Computed values

| crystal | method | E_surf [J/m²] |
|---|---|---|
| L10 silver antimony telluride(001) surface | RPBE | 0.0 |